Calculated properties

We ran DFT (LDA) on ScGe2TaO6 (space group Fm-3m) and found that its energy of formation is -2.33 eV per atom. When CuCoAl₂ (space group P4/mmm) is calculated with PET-OMat-S (machine-learned potential), the energy of formation is -0.39 eV per atom. We ran DFT-PBEsol on ordered CaHf₀.₅Zr₀.₅O₃ (space group Fm3̄m) and found that its energy of formation is -3.23 eV per atom. When Ir₂CoAl (space group P3m1) is calculated with PET-OMat-S (machine-learned potential), the energy of formation is -0.19 eV per atom. We ran DFT-PBEsol on Ag₂ZnSnTe₄ (space group Aem2) and found that its energy of formation is -0.12 eV per atom. When ordered Ba₀.₅Ca₀.₅ZrO₃ (space group I4̄2m) is calculated with DFT-r2SCAN, the energy of formation is -3.60 eV per atom. When YAlO₃ (space group R3̄c) is calculated with PBEsol+D3(BJ)-ATM, the energy of formation is -3.48 eV per atom. Experiment gives YAlO3 (perovskite, Pnma) a formation enthalpy of -3.7589 eV/atom (298 K). We ran PBE+rVV10L on Cd₅ZnS₃Se₃ (space group P3m1) (remark: doubtful: it includes the strain energy of another functional's geometry) and found that its energy of formation is -0.61 eV per atom. We ran TPSS on Sc4YN5 (space group R-3m) (remark: doubtful: it includes the strain energy of another functional's geometry) and found that its energy of formation is -1.95 eV per atom. We ran revPBE on K₄NiPdAs₄ (space group C2/m) (remark: doubtful: it includes the strain energy of another functional's geometry) and found that its energy of formation is -0.44 eV per atom. When TiTaNbN₃ (space group C2/m) is calculated with PET-MAD-S 1.6 (machine-learned potential), the energy of formation is -1.42 eV per atom. We ran DFT-r2SCAN on Na6O2ClBr (space group P4/mmm) (remark: doubtful: it includes the strain energy of another functional's geometry) and found that its energy of formation is -1.64 eV per atom. When In₅ScN₆ (space group P31m) is calculated with DFT-r2SCAN, the energy of formation is -0.39 eV per atom. When ordered Ba₀.₅Ca₀.₅HfO₃ (space group Pmm2) is calculated with SevenNet-0 (machine-learned potential), the energy of formation is -3.37 eV per atom. We ran DFT-r2SCAN on Re₂AgGa (space group P4/mmm) and found that its energy of formation is 0.67 eV per atom. When HgSe₂ (space group Pa3̄) is calculated with PET-MAD-S 1.6 (machine-learned potential), the energy of formation is -0.10 eV per atom. We ran DFT-PBEsol on TaTiAl₆ (space group C2/m) and found that its energy of formation is -0.37 eV per atom. When Y4Sb2Te3 (space group P-43m) is calculated with DFT-PBE, the energy of formation is -0.77 eV per atom. We ran DFT-r2SCAN on YbZrWO₆ (space group P4mm) (remark: doubtful: it includes the strain energy of another functional's geometry) and found that its energy of formation is -3.15 eV per atom. When AlVSi2S2 (space group P4mm) is calculated with revTPSS (remark: doubtful: it includes the strain energy of another functional's geometry), the energy of formation is -0.38 eV per atom. When RuCo2Ag (space group P3m1) is calculated with DFT-PBE, the energy of formation is 0.30 eV per atom. We ran SevenNet-l3i5 (machine-learned potential) on PdNi (space group P3̄m1) and found that its energy of formation is 0.08 eV per atom. When Ti8CN3 (space group P2/m) is calculated with DFT-PBE (remark: doubtful: it includes the strain energy of another functional's geometry), the energy of formation is -1.28 eV per atom. We ran DFT-PBE on InGaNSb (space group Cm) and found that its energy of formation is 0.38 eV per atom.